{"compound": "the gas-phase dissociative electron attachment e⁻ + CaH → Ca + H⁻", "method": "r2SCAN-D4//ωB97X-D3(BJ)", "remark": "not checked against measurements", "0 K thermochemical threshold energy [eV]": 1.38}